compound & space group & method & cell volume per atom [Å³ per atom] \\
\hline
Li2BeSiS4 & I-4 & DFT (r2SCAN) & 17.8 \\
Hf2ZrC2 & C2/m & DFT (r2SCAN) & 15.2 \\